## antiperovskite Sc3InN [Pm-3m], (100) surface
r2SCAN results
remark: on the Sc2N side of (100), next to Sc
dissociation barrier of adsorbed N2 (r2SCAN): 2.09 eV
r2SCAN energy of N2 fragments coadsorbed on neighboring sites: -3.81 eV

## Ca1 In2 (10-12) surface [#194]
r2SCAN results
remark: on (10−12), next to Ca and In
dissociation barrier of adsorbed N2 (r2SCAN): 2.13 eV
r2SCAN E_act for surface dissociation of N2 (gas-phase initial state): 1.83 eV
energy of the N2 dissociation transition state with the r2SCAN functional: 1.830 eV

## Cu1 In4 Na1 (112) surface [#63]
r2SCAN results
remark: on (112), next to Cu, In and Na
dissociation barrier of adsorbed N2 (r2SCAN): 3.35 eV
r2SCAN E_act for surface dissociation of N2 (gas-phase initial state): 3.21 eV
r2SCAN energy of N2 fragments coadsorbed on neighboring sites: 2.49 eV
energy of the N2 dissociation transition state with the r2SCAN functional: 3.211 eV

## Al2 Mn3 Th1 (10-10) surface [#191]
r2SCAN results
remark: on the ThMn side of (10−10), next to Mn and Th
dissociation barrier of adsorbed N2 (r2SCAN): 0.68 eV
r2SCAN energy of N2 fragments coadsorbed on neighboring sites: -4.96 eV

## Fe3 Ge2 Mn3 (10-10) surface [#187]
r2SCAN results
remark: on the MnGe side of (10−10), next to Fe, Ge and Mn
dissociation barrier of adsorbed N2 (r2SCAN): 1.39 eV
r2SCAN E_act for surface dissociation of N2 (gas-phase initial state): 1.11 eV
energy of the N2 dissociation transition state with the r2SCAN functional: 1.115 eV

## Al3 Cu2 Sr1 (10-10) surface [#191]
r2SCAN results
remark: on the SrAl side of (10−10), next to Al, Cu and Sr
dissociation barrier of adsorbed N2 (r2SCAN): 1.00 eV
r2SCAN energy of N2 fragments coadsorbed on neighboring sites: -2.18 eV
energy of the N2 dissociation transition state with the r2SCAN functional: 0.733 eV

## Hf2 O1 Zr1 (021) surface [#9]
r2SCAN results
remark: on the Hf2ZrO side of (021), next to Hf and Zr
dissociation barrier of adsorbed N2 (r2SCAN): 0.61 eV
r2SCAN energy of N2 fragments coadsorbed on neighboring sites: -7.86 eV
energy of the N2 dissociation transition state with the r2SCAN functional: -3.454 eV

## Au1 Cd3 Sr4 (001) surface [#25]
r2SCAN results
remark: on the second side of (001), next to Cd and Sr
dissociation barrier of adsorbed N2 (r2SCAN): 1.86 eV
r2SCAN E_act for surface dissociation of N2 (gas-phase initial state): 1.62 eV
r2SCAN energy of N2 fragments coadsorbed on neighboring sites: 0.70 eV
energy of the N2 dissociation transition state with the r2SCAN functional: 1.619 eV

## Nb5 Ru1 (010) surface [#65]
r2SCAN results
remark: on the Nb side of (010), next to Nb
dissociation barrier of adsorbed N2 (r2SCAN): 1.08 eV
r2SCAN energy of N2 fragments coadsorbed on neighboring sites: -3.49 eV